| Compound | Symmetry | System | Method | Remark | Result |
|---|---|---|---|---|---|
| gaseous SbI | - | name: antimony monoiodide | ωB97X-D3(BJ) | - | net atomic charge of antimony in the Hirshfeld scheme 0.11 e; net atomic charge of iodine in the Hirshfeld scheme -0.11 e; Sb Hirshfeld spin population 1.79; I Hirshfeld spin population 0.21 |
| elemental silicon | - | defect pair of an interstitial H atom and an Ag substitutional, charge -1, spin 1/2, about Cs symmetry, nucleus: Si with 4 Si at 2.35 to 2.36 Å, 3.8 Å from the atom with the most spin, mean of 2 alike, the higher in axial coupling's size of 2 such | PBEsol on HSE06 geometries | not fully relaxed | atomic spin population (Voronoi partitioning) 0.017 electrons |
| TiAl3 | I4/mmm | Ni on Ti's site, rich limits set by the pure elements or spontaneous vacancies, ignoring other compounds | PBEsol on r2SCAN geometries | not checked against measurements | defect formation energy of dissolved Ni, Ti-rich chemical potentials, bulk Ni reference 1.26 eV; defect formation energy of dissolved Ni, Al-rich chemical potentials, bulk Ni reference -0.36 eV |
| t-phase (P42/nmc) HfO2 with Y dopants on 6.25% of cation sites and both compensating (1.56%) and uncompensated (3.12%) vacancies on the O sublattice | - | fully relaxed, single Hf30Y2O61 SQS | r2SCAN+rVV10 | this method missed its lab check; an electronic state is unsure | energy relative to the polar o-phase (Pca2_1) 24.2 meV per formula unit |
| hafnium zirconate | Pc | Mn replacing Hf, total magnetic moment 2 μB for q = +1 and 3 μB for q = 0 | DD-r2SCAN | the spin is unsure; may be a broken-symmetry spin state; such values missed their lab check | E(q = +1, Req of q = 0) − E(q = +1, Req of q = +1) 1.17 eV; SHR in charge state +1, from the geometry of charge state 0 37; effective phonon energy ħΩ in charge state +1, along the +1/0 configuration coordinate 27 meV; E(q = 0, Req of q = +1) − E(q = 0, Req of q = 0) 1.22 eV; SHR in charge state 0, from the geometry of charge state +1 36; effective phonon energy ħΩ in charge state 0, along the +1/0 configuration coordinate 28 meV |
| the aqueous equilibrium [Ta(O2)(OH)3(H2O)2] + H2O2 ⇌ [Ta(O2)2(OH)(H2O)3] + H2O | - | ligand, in any protonation state: peroxide | PBE0-D3(BJ)/SMD//B3LYP-D4 with no outer waters | not checked against measurements, and ωB97M-V/SMD's mean absolute error on binding constants is 8.1 log units | log_10 K (25 °C) -0.9 |
| adsorbate-free Cu (111) facet | - | surface Cu atom (bonded to 9 Cu, and to N and 2 Si of the adsorbate; level with the adsorbate-free surface's top heavy atom) beside intact adsorbed trisilylamine, adsorption density 1.14 nm⁻² | r2SCAN on r2SCAN+rVV10 geometries | - | net Bader charge of the copper atom in the ground state 0.08 e; Bader charge on Cu in the core-hole state, including the charge of the hole 0.58 e |
| thermal ALD of RuSi with RuCl4 as the first precursor and SiHCl3 then H2 as co-reactants on the Ru/Si-terminated (110) face of CsCl-structured RuSi | - | doses: 10 Pa for 2 s then 100 Pa for 10 s then 100 Pa for 10 s, with 5 s purges | a mean-field microkinetic model on r2SCAN+rVV10//rev-vdW-DF2 (worse than guessing on published processes) | this model missed its lab check; growth from the precursor alone may be false; some by-products' volatility is assumed; the precursor may be bound too weakly, as this method favours another spin; self-limited growth | net Ru atom uptake per ALD cycle at 200 °C 2.9 atoms/nm²; net Si atom uptake per ALD cycle at 200 °C 3.0 atoms/nm² |
| incoming F atom adsorbed on Ru(0001) with 3.9 C per nm² already on the surface | - | slab cell with a surface area of 1.02 nm² | rev-vdW-DF2 | this method missed its lab check on clean surfaces; the search may have missed a lower arrangement of the layer | chemisorption or physisorption energy (negative if bound) -4.00 eV; ΔE_ads relative to the clean surface (positive = weaker adsorption) 0.28 eV |
| bare (111) face of platinum | - | reaction Ru(tmm)(CO)3 → Ru(tmm)(CO)2* + CO* (Ru(tmm)(CO)3 = tricarbonyl(trimethylenemethane)ruthenium) at a full inhibitor layer of ethanol (bound by EtOH → C2H5O* + ½ H2; 4.2 per nm²), less one molecule per cell,, 10 Pa gas pressure, 1.67 nm² cell | transition-state theory on rev-vdW-DF2//r2SCAN+rVV10 | not checked against measurements; from a constrained structure, not a true saddle; the product can fall back, so it assumes a further step that takes 1 s; the top may be a constrained point on the way into the layer; with estimated vibrations | log10(net TOF / s⁻¹) at 150 °C, without competing reactions -12.9; log10(net TOF / s⁻¹) at 250 °C, without competing reactions -13.0; log10(net TOF / s⁻¹) at 350 °C, without competing reactions -13.1 |
| bare m-HfO2(001) surface | - | surface Hf atom (bonded to 6 O; 0.9 Å below the adsorbate-free surface's top heavy atom) beside reacted acetylacetone (enol) (split into C5H7O2 (on Hf) and H (on O)), adsorption density 0.95 nm⁻² | r2SCAN ΔSCF on r2SCAN+rVV10 geometries | its lab check passed, but had no case like this; the surface is metastable, as it has a lower form; its calibration, in a metal, may not carry over; other products may be lower; less sure for a transition metal in a compound | BE(Hf 4f7/2) relative to E_vac of the surface prior to adsorption (single-line experimental calibration) 22.02 eV |
| amorphous InGaZnO4 generated with a cooling rate of 3 K/ps | - | O atom (neighbours Zn at 1.97 Å (which has 4 O), In at 2.23 Å (6 O), In at 2.26 Å (6 O), In at 2.27 Å (6 O)), defect-free quenched configuration #4, spectral broadening 1 eV, measured ZnO peak used as the energy calibration standard | LAK with a full core hole on r2SCAN geometries | not checked against measurements; a learned potential made the glass | cross section at the 1st of 3 maxima in the O K-edge NEXAFS spectrum 1.21 Mb; peak absorption cross section at the oxygen K edge (2nd peak out of 3) 0.70 Mb; oxygen K-edge X-ray absorption cross section at peak 3 of 3 0.64 Mb |
| pseudomorphic Ti on Pt(110) | - | - | r2SCAN+rVV10 | this method missed its lab check on wetting; the program warned about an electronic state; the slab's magnetism may be an artefact | film growth energy per atom for ML 1 with unstrained bulk metal as the reference (negative sign = wetting) -2.17 eV; per-atom energy of added monolayer 2 with the unstrained bulk metal as zero 0.47 eV; per-atom energy of added monolayer 3 with the unstrained bulk metal as zero -0.20 eV; change in surface free energy from the first ML at 0 K, with the metal chemical potential set to the bulk metal -3.19 J/m^2; binding energy per atom of the first monolayer relative to free atoms (positive = bound) 7.05 eV; E_buried − E_overlayer per film atom, for the first monolayer under the top substrate layer -0.64 eV |
| a-In–Ga–Zn–O with cation ratio In:Ga:Zn = 2:1:1 | - | O atom (bonded to 2 In and 1 Ga; to 3 In and 1 Ga without the defect; 2.22 Å from the defect) at an O vacancy (charge +2; the missing O was bonded to 2 In and 1 Ga; nearest metals In at 2.2 Å, Ga at 2.7 Å, Zn at 2.7 Å, In at 2.7 Å and Zn at 3.0 Å) | LAK on r2SCAN geometries | such values missed their lab check; a learned potential made the glass | ¹⁷O QCC (C_Q) -3.86 MHz |
| bare Ru(0001) versus 4H-SiC(0001), with one H on each top Si atom | - | initial uptake of bis(cyclopentadienyl)ruthenium with no inhibitor, precursor at 10 Pa | transition-state theory on rev-vdW-DF2//r2SCAN+rVV10 (no better than guessing on published processes) | this method missed its lab check on sticking probabilities; first steps on ideal surfaces, not a film's selectivity; this approach missed its lab check on selectivity; uptake on H-terminated SiC may be too high; uptake on Ru(0001) may be too high | log10 of the uptake rate on Ru(0001) over that on H-terminated SiC (150 °C) 35.2; log10 of the uptake rate on Ru(0001) over that on H-terminated SiC (250 °C) 29.0; log10 of the uptake rate on Ru(0001) over that on H-terminated SiC (350 °C) 24.9 |
| YCoIn5 | P4/mmm | r2SCAN structure | r2SCAN | - | average Fermi velocity 7.42 ×10⁵ m/s |
| amorphous In-Ga-Zn oxide (In:Ga:Zn = 1:1:2) | - | metal with a share of the trapped electrons at an O vacancy holding one H (charge -1; with two electrons trapped on metals) | LAK ΔSCF on r2SCAN geometries | not checked against measurements; a learned potential made the glass; without the cell's charged background, about 0.2 eV higher per unit of positive charge; most sites may ionize in a larger cell; some sites include a lasting rearrangement of the glass; most sites are probably less stable than at charge +1 | mean shift in Zn 2p core-electron binding energy (ΔCEBE) across 6 sites where the atom is zinc, measured from that element's average in the defect-free film -0.14 eV; ΔEB(Zn 2p) relative to the Zn average in the defect-free film (minimum of 6 Zn sites) -0.44 eV; Zn 2p core-level shift (CLS) from the mean Zn 2p BE of the defect-free film, maximum across the 6 sites that are Zn 0.06 eV |
| hydroxylated wurtzite ZnO(0001) surface with a bridging OH density of 5.6 nm⁻² | - | reaction O-ZnEt* + H2O → O-Zn(OH)* + C2H6 (co-reactant's ligand exchange; following O-H* + ZnEt2 → O-ZnEt* + C2H6; the grafted Zn is bonded to one O and one OH of the surface), in-plane supercell area 1.08 nm² | transition-state theory on rev-vdW-DF2//r2SCAN+rVV10 | r2SCAN+rVV10 missed its lab check on barriers; the barrier may be largely the molecule's release from another site; the polar slab has an unscreened field | base-10 logarithm of the rate constant (s⁻¹) at 400 °C, with the adsorbed state as the initial state 5.3 |
| amorphous phase of Si3N4 | - | reaction Si-N + HF → Si-F + H-N of one molecule with one Si-N bond, for the bond with the lowest-lying transition state identified | r2SCAN+rVV10 | barely checked against measurements; a learned potential made the glass; probably about 0.2 eV too low, to judge by coupled cluster on molecules; the molecule may have easier ways to react; the attacked bond doesn't fully break | Ea (from the molecule's lowest state next to the bond) 0.30 eV |
| bare W(110) | - | surface W atom (bonded to H and 10 W; level with the adsorbate-free surface's top heavy atom; one of 2 alike) beside reacted HexSH (split into C6H13S (on W) and H (on W)), coverage 0.88 per nm² | r2SCAN+rVV10 | other products may be lower | d_W-H 1.90 Å; shortest W-W bond distance 2.69 Å; upper end of the W–W bond-length range 3.16 Å |
| gas-phase dissociation HfCp2Cl → HfCpCl + Cp | - | - | r2SCAN-D4//ωB97X-D3(BJ) | not checked against measurements; a ground state's spin is unsure | BDE(0 K) 4.49 eV |
| fluorinated α-Al2O3(0001) with 15.3 F/nm² | - | ligand transfer F* + TiCl4 → Cl* + TiFCl3, which hands Cl to a top Al atom (originally bonded to 3 O and 3 F), 1.37 nm² slab cell | r2SCAN+rVV10 | not checked against measurements; a surface atom is also pulled from its site | reaction energy to the adsorbed products, referenced to the separated reactants, excluding desorption 1.44 eV |
| reaction MoH2Cp2* → MoH2(Cp)* + (Cp)* on Mo(110) precovered with 1.1 (Cp) per nm² | - | slab cell with a surface area of 1.75 nm² | rev-vdW-DF2 | the barrier may be far too high, as the path may not begin at the reactant's lowest pose | length of the breaking Mo-C bond in the transition state 2.90 Å; magnitude of the TS imaginary frequency with the slab atoms held fixed 128 1/cm; total net Bader charge of the adsorbed species in the TS geometry -1.61 e; change in forward activation energy on including zero-point energy 0.02 eV |
| vapor-phase Ga(PH3) splitting into one gallium atom and PH3 | - | - | B2GP-PLYP-D3(BJ)//ωB97X-D3(BJ) | not checked against measurements | BDE(0 K) 0.25 eV |
| cobalt–osmium neutral-atom pair in isolation | - | zero of energy at infinitely separated atoms, lowest electronic state obtained | scalar-relativistic Hartree-Fock | not checked against measurements; lacks spin-orbit coupling, which matters here | V(r = 1 Å) 141.4 eV; V(r = 1.1 Å) 86.64 eV; V(r = 1.2 Å) 54.28 eV; V(r = 1.3 Å) 35.36 eV; V(r = 1.4 Å) 24.56 eV; V(r = 1.5 Å) 17.26 eV |
| polar orthorhombic (Pca21) ZrO2 with Mg on 6.25% of the cation sites and compensating vacancies on 3.12% of the O sites | - | (001) film, in-plane biaxial strain +2%, a single quasi-random Zr30Mg2O62 configuration | r2SCAN+rVV10 | - | V per cation 34.79 Å³; mean anion polar displacement (fluorite reference) 0.216 Å; average biaxial film stress σf (compressive negative) 7.4 GPa |
| gas-phase reaction CdI2 → CdI + I | - | - | CCSD(T)//PBE0-D3(BJ) | - | DH_298 (bond dissociation enthalpy) 276.8 kJ mol⁻¹ |
| electron-induced heterolytic cleavage RuCl(OH) → Ru(OH)⁺ + Cl⁻ in the gas phase | - | - | PBE0-D3(BJ)//ωB97X-D3(BJ) | not checked against measurements | thermochemical onset at 0 K 8.35 eV |
| one Co atom on suspended graphene bearing a triple-vacancy defect | - | - | rev-vdW-DF2 on r2SCAN+rVV10 geometries | the same calculation in r2SCAN+rVV10 missed its lab check | E_bind at the most favourable binding site, free-atom reference, positive when bound 6.24 eV; transition-state energy for penetration relative to the free atom -6.24 eV; energy at the global minimum site vs. adatom on the pristine sheet -5.46 eV; energy relative to an adatom on the pristine sheet at the transition state for passing through -5.46 eV |
| cobalt disilicide | Fm-3m | fluorite phase, relaxed tensile test along [100], constant confining pressure of 4 GPa, σ and ε referenced to the hydrostatically compressed crystal | r2SCAN | run without spin, though a magnetic state lies lower at the highest stress; past the first instability in r2SCAN | enthalpy change ΔH at a tensile strain of 30% 336.6 meV per atom; enthalpy change ΔH at a tensile strain of 32.5% 391.5 meV per atom; enthalpy change ΔH at a tensile strain of 35% 449.9 meV per atom; enthalpy change ΔH at a tensile strain of 37.5% 511.3 meV per atom; enthalpy change ΔH at a tensile strain of 40% 575.4 meV per atom; enthalpy change ΔH at a tensile strain of 42.5% 641.6 meV per atom |
| h-boron nitride | - | K replacing B | DD-RSH-CAM | this charge state isn't settled | closest potassium–nitrogen distance, charge state +1 2.47 Å; potassium displacement from the lattice site in the +1 charge state 1.30 Å; closest potassium–nitrogen distance, charge state 0 2.46 Å; potassium displacement from the lattice site in the 0 charge state 1.41 Å; closest potassium–nitrogen distance, charge state -1 2.47 Å; potassium displacement from the lattice site in the -1 charge state 1.39 Å |
| transition state in the aqueous cleavage of the Ge-H bond of GeH(GeH3)2-H (a cluster model of germanium) by water (helped by F⁻) | - | 3 further explicit waters, etchant at 1 mol/L, direct path with no adduct; at this point: Ge-O forms, Ge-H breaks and H transfer | ωB97M-V/SMD//B3LYP-D4 | - | Ge-H WBO (bond to leaving group) 0.34; q_IAO(central Ge) 0.42 e; q_IAO(leaving H) -0.30 e; Wiberg bond index of the forming Ge–O bond 0.46 |